Simulation summary

| crystal | space group | theory | remark | energy of formation [eV/atom] | measured |
|---|---|---|---|---|---|
| Ba2Bi2O2S3 | C2/m | MS0 | doubtful: it includes the strain energy of another functional's geometry | -1.63 | - |
| elpasolite Cs2NaLuBr6 | Fm-3m | PBEsol | - | -1.95 | - |
| LiLaSn2O6 | R3 | LDA | doubtful: it includes the strain energy of another functional's geometry | -2.45 | - |
| GaSe (gallium selenide) | P63/mmc | rev-vdW-DF2 | - | -0.31 | GaSe (phase not stated): formation enthalpy -146.4 kJ/mol, or -0.7587 eV/atom (298 K) |
| AgSbTe | C2/c | r2SCAN | - | -0.04 | - |
| LiZnPtSn | F-43m | PET-OMAD-S (machine-learned potential) | - | -0.54 | - |
| ordered Na0.5Li0.5SnBr3 | R3 | LDA | doubtful: it includes the strain energy of another functional's geometry | -1.32 | - |
| ordered In0.6Al0.4As0.6Sb0.4 | R3m | r²SCAN+D3(BJ)-ATM+SOC | doubtful: it includes the strain energy of another functional's geometry | -0.31 | - |